Computed values

Crystal; Space group; System; Method; Remark; Result
KAcCl4; P4/mmm; neutral interstitial hydrogen atom, 24-atom cell, from the pure elements; HSE06; doubtful: it includes the strain energy of another functional's geometry; ΔEf 2.28 eV
Sc3AgAl3Ge2; P-62m; -; r2SCAN; -; mean atomic volume 18.0 A^3/atom
natisite-type Na2TiGeO5; -; neutral titanium monovacancy, 36-atom cell, from the pure elements; r2SCAN; -; ΔEf 16.74 eV
Sr2In2O5; C2/m; -; r2SCAN; doubtful; orientationally averaged effective hole mass (harmonic average) 1.574 m_e
CaGd2O4; Fd-3m; neutral gadolinium monovacancy, 28-atom cell; PBEsol; -; "total magnetization of the cell 46 Bohr magnetons; maximum site-projected spin moment 6.807 Bohr magnetons"
Ti5Rh4Pd; P4/mmm; substitutional scandium impurity at the titanium site (site 1 of 3), 1 in 20; r2SCAN+D3(BJ); -; density of states N(E) averaged over approximately EF ± 0.4 eV 1.058 states/eV per atom
BaSrCuO3; C2/c; -; MACE-MPA-0 (machine-learned potential); -; "arithmetic mean of the Voigt and Reuss shear moduli 46.37 GPa; E_Hill 118.3 GPa; highest Γ-point phonon frequency of the simulation cell 457.8 cm-1; energy relative to the composition-weighted average of Ba2CuO3 and Sr2CuO3 in their Immm forms 26.69 meV/atom; ν_VRH 0.276; polycrystalline P-wave velocity 5.118 km s⁻¹"
HfSe3; P21/m; In substituting for Se (site 2 of 3), 1 in 24; LDA; doubtful: it includes the strain energy of another functional's geometry; substitutional energy 0.05 eV
BaSrMgTaO6; F-43m; neutral oxygen monovacancy, 40-atom cell; r2SCAN; -; "average outward displacement of the defect's nearest neighbors 0.139 angstrom; maximum host-atom displacement 0.252 angstrom"
ordered In0.2Al0.8P0.4As0.6; Imm2; substitutional magnesium impurity at the aluminum site (site 1 of 4), 1 in 12; r2SCAN; -; substitutional energy 0.92 eV
Ru4NiAl2Ge3; Cm; -; PBEsol; -; "density of states N(E) averaged over approximately EF ± 0.4 eV 0.392 states/eV per atom; highest Γ-point phonon frequency of the simulation cell 337.1 cm-1; energy relative to the composition-weighted average of Ru4NiGe5 and Ru4NiAl5 in their C2/m forms -42.48 meV/atom"
AgAsO3; R-3; neutral As interstitial, 30-atom cell, from the pure elements; HSE06; doubtful: it includes the strain energy of another functional's geometry; ΔEf 3.69 eV
ordered Zr0.5Ti0.5TaSnTe6; P1; -; rVV10; -; "density of states N(E) averaged over approximately EF ± 0.4 eV 0.491 states/eV per atom; energy relative to the composition-weighted average of ZrTaSnTe6 and TiTaSnTe6 in their Cm forms 1.936 meV/atom"
ScMnSi; P4/nmm; (100) facet, 5.6 Å film; HSE06; doubtful: it includes the strain energy of another functional's geometry; surface energy 1.78 J/m2
RhNiCuZn; F-43m; (110) facet, 6.1 Å film; HSE06; -; computed Eg 0.00 eV
CaPtSi; Pnma; (010) surface, 4.3 Å film; HSE12; doubtful; electron work function 2.76 eV
MgInBr3; Pnma; (010) facet, 7.8 Å film; PET-OMAD-S (machine-learned potential); -; surface energy 0.20 J/m2
H2MnOCl2; Pnma; (100) facet, 4.4 Å film; PBEsol+U; -; ionization energy 6.06 eV
Au2Ag3Cu2; Cmmm; (110) surface, 12.0 Å film; r2SCAN; -; surface energy 1.19 J/m2
Mg9In4; I4/m; neutral magnesium antisite on the indium site, 39-atom cell; HSE06; -; density of states N(E) averaged over approximately EF ± 0.4 eV 0.342 states/eV per atom
Zr2FeNi9; P4/mmm; neutral iron monovacancy, 48-atom cell, from the pure elements; r2SCAN; -; ΔEf 1.93 eV
ordered Ga0.5Al0.5P0.75Sb0.25; Amm2; -; r2SCAN; -; "a 3.984 angstrom; b 7.990 angstrom; lattice parameter c 11.26 angstrom"
tin sesquiselenide (Sn2Se3); R-3m; 2D form, 2 layers; r2SCAN+D3(BJ); -; electron work function 5.03 eV
Sr5BiAs2; Fmmm; Ni substituting for As, 1 in 8; r2SCAN+rVV10; doubtful: it includes the strain energy of another functional's geometry; substitutional energy 3.43 eV
ordered LaP0.8As0.2; Immm; -; r2SCAN; -; mean atomic volume 28.3 A^3/atom
CoIn8; P-62m; (10-10) facet, 13.5 Å film; PBEsol; -; density of states N(E) averaged over approximately EF ± 0.2 eV 0.604 states/eV per atom
Ruddlesden-Popper Sr3Fe2O6; I4/mmm; (101) facet, 3.7 Å film; AM05; not the ground state; net magnetization 0.91 Bohr magnetons per atom
TiPdNiAl; F-43m; (110) surface, 12.8 Å film; PBEsol; -; electron work function 4.38 eV
CdSnSCl2; Cmcm; Se substituting for Cl, 1 in 12; r2SCAN+rVV10; -; substitutional energy 2.26 eV
cobalt tellurite (CoTeO3); Pnma; -; r2SCAN; not the ground state; mean atomic volume 12.0 A^3/atom
La3NiAl5; P31m; neutral Al vacancy (6-fold site), 27-atom cell; HSE12s+SOC; -; density of states N(E) averaged over approximately EF ± 0.4 eV 0.489 states/eV per atom
CaMnF6; C2/m; (010) facet, 8.6 Å film; HSE06; -; ionization energy 9.57 eV